Calculated properties

crystal; space group; case; method; remark; result
InP (indium phosphide); F-43m; P vacancy at the In core of the 90° Shockley partial, Burgers vector 1/6⟨112⟩, line along ⟨110⟩, glide plane (111), core structure: glide set, with the double-period reconstruction, one defect per 16.7 Å of line; r2SCAN; "this method missed its lab check in Si; includes the potential of a charged line, which depends on the cell"; "binding energy to the dislocation (positive if they attract, Fermi level 0.54 eV above the valence band) 1.49 eV; binding energy to the dislocation (positive if they attract, Fermi level 1.03 eV above the valence band) 1.00 eV"
Hf/TiN(111) (single adatom, 1 ML NH adsorbed at next-layer N sites); -; -; r2SCAN+rVV10; "the adatom is metastable, as it's lower once it enters or rearranges the surface; it has partly or wholly broken a bond of the surface; an idealized termination"; "distance to the nearest H atom (at its lowest site) 1.91 Å; height above the clean surface's outermost atom (at its lowest site) 0.24 Å; Bader charge (at its lowest site) 2.21 e; magnitude of its Hirshfeld spin moment (at its lowest site) 0.00 μB"
surface reaction CHCHCHCHCCH_ads → CHCCHCHCHC_ads + H_ads on single-crystal Cu(111); -; -; harmonic transition-state theory on rev-vdW-DF2; this method missed its lab check on barriers; "log10 of the forward rate constant in s⁻¹ (200 °C) 7.8; log10 of the forward rate constant in s⁻¹ (300 °C) 8.7; log10 of the forward rate constant in s⁻¹ (400 °C) 9.4; log10 of the backward rate constant in s⁻¹ (300 °C, per site at unit coverages) 8.1"
SiH3I adsorbed on the Co/Si termination of CoSi2(110); -; -; rev-vdW-DF2; this method missed its lab check on binding energies; "harmonic free energy of adsorption at 10 Pa (200 °C) -0.21 eV; harmonic free energy of adsorption at 10 Pa (300 °C) 0.05 eV; harmonic free energy of adsorption at 10 Pa (400 °C) 0.30 eV"
amorphous In-Ga-Zn oxide (In:Ga:Zn = 3:2:1); -; "O atom (bonded to 2 In and 2 Zn; 3.49 Å from the defect) at an O vacancy (charge 0; the missing O was bonded to 1 In, 1 Ga and 1 Zn; nearest metals Zn at 1.5 Å, Ga at 1.7 Å, In at 2.5 Å, In at 3.1 Å and Ga at 3.4 Å)"; HSE06 on r2SCAN geometries; "such values missed their lab check; a learned potential made the glass"; quadrupole coupling C_Q of ¹⁷O 2.58 MHz
O–O-preserving pathway for Sn–N cleavage by H2O2(aq) in a SnF3-NHSn(OH)3 cluster representing the oxidized surface of tin nitride; -; 3 further explicit waters, etchant at 1 mol/L, a path on which the metal first binds the new group; ωB97M-V/SMD//B3LYP-D4; "this method missed its lab check; includes the metal's uptake of water; the metal may hold too few waters; forms with a further bridge, which can be much lower, were left out"; electronic energy of the product complex relative to the separated reactants -257.3 kJ/mol
Nb(NH2)3F2 + NH3 → Nb(NH2)4F + HF (gas-phase protonolysis); -; -; collision-limit rate theory on ωB97M-V//ωB97X-D3(BJ); "this method missed its lab check on rates; no saddle was found, and the real rate may be far lower"; "log10 of an upper bound on the reaction probability per collision (100 °C, high-pressure limit) -14.6; log10 of an upper bound on the reaction probability per collision (200 °C, high-pressure limit) -11.6; log10 of an upper bound on the reaction probability per collision (300 °C, high-pressure limit) -9.6; log10 of an upper bound on the reaction probability per collision (400 °C, high-pressure limit) -8.1"
clean (111) surface of aluminum; -; Xe atom (no bond to the surface) of reacted XeF2 (split into Xe (with no bond to the surface) and 2 × F (on Al)), coverage 0.91 per nm²; RPBE ΔSCF on r2SCAN+rVV10 geometries; "its lab check passed, but had no case like this; other products may be lower"; core-level Xe 3d5/2 binding energy (from the Fermi level, calibrated to one measured line) 670.31 eV
fluorinated ZnO(10-10) (wurtzite) with F at 11.9 per nm²; -; F atom (bonded to 2 Zn of the surface) of reacted ClF3 (split into ClF2 (on O and Zn) and F (on Zn)), coverage 0.75 per nm²; r2SCAN on r2SCAN+rVV10 geometries; "the surface is metastable, as it has a lower form; other products may be lower"; "Bader charge of F (ground state) -0.67 e; Bader charge of F (with the core hole, counting its charge) -0.02 e; adsorbate's gain of Bader electrons with the core hole (which overstates the charge transfer) 0.28"
α-cristobalite SiO2(101) with 4.9 single silanols per nm²; -; "reaction O-Y(C5H5)2* + H2O → O-Y(C5H5)(OH)* + CpH (co-reactant's ligand exchange; following O-H* + YCp3 → O-Y(C5H5)2* + CpH; the grafted Y is bonded to one O and one OH of the surface), 1.63 nm² cell"; HSE06-D3(BJ)//r2SCAN+rVV10; r2SCAN+rVV10 missed its lab check on barriers; "activation barrier (from the adsorbed state) 1.10 eV; transition-state energy (relative to the separated reactants) 0.07 eV; reverse barrier (from the adsorbed products) 0.32 eV"
surface reaction CCCHO_ads → CHCC_ads + O_ads on single-crystal Ir(100); -; -; optB88-vdW//rev-vdW-DF2; not checked against measurements; reaction energy (each species adsorbed separately) 0.33 eV
amorphous Ga-Zn oxide (Ga:Zn = 2:1); -; "O atom (bonded to 3 Ga; 3.36 Å from the defect) at interstitial H (charge +1; as a hydroxyl; nearest metals Ga at 2.5 Å, Ga at 2.6 Å, Ga at 2.7 Å, Zn at 2.9 Å and Ga at 2.9 Å)"; LAK on r2SCAN geometries; "such values missed their lab check; a learned potential made the glass; includes a lasting rearrangement of the glass"; quadrupole coupling C_Q of ¹⁷O 4.62 MHz
bare AlN(10-10); -; reaction SiH3(NiPr2) → SiH3* + NiPr2* (dissociative adsorption), 0.93 nm² cell; RPBE//r2SCAN+rVV10; "r2SCAN+rVV10 missed its lab check on barriers; a barrierless path may exist; a lower path may exist"; "activation barrier (from the adsorbed state) 0.45 eV; transition-state energy (relative to the separated reactants) 0.68 eV; reverse barrier 1.05 eV; overall barrier (largest rise from any state to a later one) 0.68 eV"
amorphous In-Zn oxide (In:Zn = 1:2); -; Zn atom (bonded to 5 O at 2.02 to 2.19 Å), defect-free, quenched sample 6; HSE06 on r2SCAN geometries; "such values missed their lab check; a learned potential made the glass"; quadrupole coupling C_Q of ⁶⁷Zn 20.6 MHz
gas-phase silylation Ru(C2H5)Cp(CO)2 + SiH2Cl2 → Ru(SiHCl2)Cp(CO)2 + C2H6; -; -; ωB97X-D3(BJ); -; "Ru-Si distance (new bond in the first product) 2.31 Å; Ru-Si Mayer bond order (new bond in the first product) 0.92; Hirshfeld charge on the Ru in the first product 0.25 e; H-C distance (new bond in the second product) 1.10 Å; H-C Mayer bond order (new bond in the second product) 0.98"
hydroxylated monoclinic HfO2(-111), with 2.3 terminal OH and 2.3 bridging OH per nm²; -; "Cl atom (bonded to Sn, and to Hf of the surface; Cl-Sn 2.57 Å, Cl-surface Hf 2.64 Å) of intact adsorbed SnCl4, coverage 0.76 per nm²"; PBEsol ΔSCF on r2SCAN+rVV10 geometries; "its lab check passed, but had no case like this; a bond of the surface opens"; core-level Cl 2p3/2 binding energy (from the vacuum level of the adsorbate-free surface, calibrated to one measured line) 204.03 eV
ScN (scandium nitride); Fm-3m; in tension along [111], other stresses relaxed; r2SCAN; on a k-mesh that may miss the band edges; "calculated band gap (at 0% tensile strain) 0.33 eV; calculated band gap (at 1% tensile strain) 0.31 eV; calculated band gap (at 2.5% tensile strain) 0.29 eV; calculated band gap (at 5% tensile strain) 0.23 eV; calculated band gap (at 7.5% tensile strain) 0.17 eV"
rhombohedral barium titanate; -; Be substitutional on Ti (Be(Ti)); r2SCAN; -; "unpaired electrons (charge +2) 0.0; unpaired electrons (charge +1) 1; unpaired electrons (charge 0) 0.0; unpaired electrons (charge -2) 0.0"
TaC (tantalum carbide); Fm-3m; Ga diffusion via vacancies, on C's site, paired with a vacancy of C, rich limits set by the pure elements or spontaneous vacancies, ignoring other compounds; RPBE on r2SCAN geometries; "the same calculation in r2SCAN missed its lab check; diffusion in real samples may be far faster"; "activation energy of diffusion with equilibrium vacancies (Ta-rich) 3.14 eV; activation energy of diffusion with equilibrium vacancies (C-rich) 3.55 eV"
RuSi (ruthenium monosilicide); Pm-3m; interstitial Au (Au(i)); optB86b-vdW on r2SCAN geometries; "not checked against measurements; it pushes an atom of Si off its site"; solution energy (against bulk Au) 7.90 eV
OH-covered (0001) face of α-Al2O3 bearing 15.3 bridging OH groups per square nanometre; -; ordered monolayer of the silanetriol C6H7F9O3Si (O-H* + R-Si(OH)3 → O-Si(OH)2R* + H2O, R = 1H,1H,2H,2H-perfluorohexyl), 3.41 molecules per nm², 2 per cell; BEEF-vdW on rev-vdW-DF2 geometries; "not checked against measurements; the silanes aren't cross-linked"; reaction energy per molecule (from the uncoated surface and the gas, negative if favourable) -0.44 eV
In-Ga-O in the amorphous phase (In:Ga at. ratio 1:5); -; "Ga atom (neighbours O at 1.86, 1.91, 2.06 and 2.12 Å; H at 1.58 Å; nearest metal Ga at 3.17 Å; 1.58 Å from the defect) at an O vacancy holding one H (charge -1; as H on metal; the missing O was bonded to 3 Ga; nearest metals Ga at 1.6 Å, Ga at 1.8 Å, Ga at 2.5 Å, Ga at 3.4 Å and Ga at 3.6 Å)"; r2SCAN; "such values missed their lab check; a learned potential made the glass; metals trap two of the electrons, and in HSE06 such forms are almost never as stable as charge +1"; "quadrupole coupling C_Q of ⁷¹Ga -17.7 MHz; field-gradient asymmetry η 0.75"
Ge(100)(2×1) with two H atoms per dimer (one on each Ge); -; etch step (*Ge)2(*GeH)Ge• + CH3Cl(g) → (*Ge)2(*GeH)GeCl + CH3(g) (the dangling bond taking Cl from CH3Cl), 1.28 nm² cell; RPBE//r2SCAN+rVV10; not checked against measurements; "adsorption energy before reaction (negative if bound) 0.19 eV; reaction energy (from the separated reactants to the separated products) 0.21 eV; reaction energy (from the separated reactants to the adsorbed products, before desorption) 0.25 eV; desorption energy of the gaseous product -0.04 eV"
gaseous CoCp(CO)(NMe3); -; name: carbonyl(cyclopentadienyl)(trimethylamine)cobalt; ωB97M-V//ωB97X-D3(BJ); a ground state's spin is unsure; electronic energy of the singlet relative to the triplet 0.13 eV
diffusion of the interstitial O along the Σ9 (221)[1-10] symmetric tilt grain boundary in CsCl-type RuAl; -; -; PBEsol; not checked against measurements; segregation energy from the same defect in bulk RuAl (negative if bound) -1.31 eV
orthorhombic Hf0.5Zr0.5O2(100) on amorphous SiO2; -; "Hf atom (bonded to 7 O at 2.07 to 2.25 Å; 5.8 Å from the defect's centre; 3.7 Å into the orthorhombic Hf0.5Zr0.5O2 from the interface) at interstitial H (charge +1; 3.9 Å into the orthorhombic Hf0.5Zr0.5O2 from the interface) in a stack"; HSE06 ΔSCF; "atoms' shifts narrowly missed their lab check; one small model of the interface; the alloy is an ordered stand-in; the frozen core made Hf's shifts 21% too large in test molecules"; core-level Hf 4f binding-energy shift (relative to the same atom without the defect) 0.12 eV
O interstitial at the SiO2/Si0.75Ge0.25(001) interface (Si0.75Ge0.25 strained to Si); -; 1.8 Å into the Si0.75Ge0.25 from interface 1, bonded to 2 Si at charge 0, bonded to 2 Si at charge -2; HSE06; "one site in one model; its depth differs with its charge"; "net spin moment (charge state -2) 0.00 μB; length of the O atom's shortest bond, to Si (charge state -2) 1.670 Å; intrinsic atomic orbital (IAO) charge of the O atom (charge state -2) -0.96 e"
rhombohedral LaAlO3; R-3c; Sr on La's site next to interstitial H, in its lowest form at each charge; HSE06; "rough, as the host's stress is far from linear; the supercell may bias an open shell's anisotropy; depends on the cell's size; not checked against measurements"; "change in formation energy at a hydrostatic volume change of -1.5% (charge +1, Fermi level at the valence band top) 81 meV; change in formation energy at a hydrostatic volume change of +1.5% (charge +1, Fermi level at the valence band top) -85 meV; change in formation energy at +2% biaxial strain in the (001) plane (charge +1, Fermi level at the valence band top) -175 meV"
amorphous InGaZnO4 (a-InGaZnO4); -; "O atom (bonded to 3 Ga; to 1 In and 2 Ga without the defect; 3.70 Å from the defect) at an O vacancy with one H 3.4 Å away (charge -1; as H on metal; the missing O was bonded to 3 In and 1 Ga; the metals nearest to the vacant site are Ga at 1.5 Å, Zn at 1.9 Å, Ga at 2.2 Å, Zn at 3.2 Å and Ga at 3.3 Å)"; r2SCAN; "not checked against measurements; a learned potential made the glass; metals trap two of the electrons, and in HSE06 such forms are almost never as stable as charge +1; without the cell's charged background, about 0.2 eV higher per unit of positive charge; with the core hole its sign may differ"; "initial-state O 1s binding-energy shift (relative to its element's mean in the defect-free film) -0.15 eV; initial-state O 1s binding-energy shift (relative to the same atom without the defect) -0.40 eV"
additional B atom in a-Al60Ti40; -; in one cell, at the highest saddle of the easiest endless path, with nearby atoms Al 2.13, Al 2.18, Ti 2.23, Ti 2.46, Ti 2.55, Ti 2.58 Å away, without zero-point energy; RPBE on rescaled r2SCAN geometries; "not checked against measurements; a learned potential made the glass"; activation energy of permeation (per atom, from α-rhombohedral B) 1.21 eV
amorphous In-Zn oxide (In:Zn = 1:1); -; "O vacancy holding one H (charge -1; with two electrons trapped on metals)"; r2SCAN; "not checked against measurements; a learned potential made the glass; with the core hole its sign may differ; most sites may ionize in a larger cell; some sites aren't minima in HSE06; most sites are probably less stable than at charge +1"; scatter (1σ) of the initial-state O 1s binding-energy shift (among 18 sites, each averaged over the O within 4 Å of the defect, relative to the same atoms without it) 0.08 eV
O vacancy with added S near the amorphous La2O3/amorphous SiO2 interface; -; 0.5 Å into the amorphous La2O3 from interface 1; r2SCAN; "one site in one model; includes a wider rearrangement of the stack; its depth differs with its charge; not checked against measurements"; binding energy (positive if bound) relative to a free S atom (Fermi level at the CBM of amorphous La2O3) 6.16 eV